DFT results

## HZO (HfZrO4) (P21, no. 4), sodium at the zirconium position (Na_Zr), an ordered alloy
DD-RSH-CAM results
remark: this charge state isn't settled
nearest-neighbour Na–O distance, charge state +1: 2.07 Å
magnitude of the Na displacement from its lattice site for defect charge +1: 0.37 Å
nearest-neighbour Na–O distance, charge state 0: 2.07 Å
magnitude of the Na displacement from its lattice site for defect charge 0: 0.29 Å
nearest-neighbour Na–O distance, charge state -1: 2.07 Å
magnitude of the Na displacement from its lattice site for defect charge -1: 0.25 Å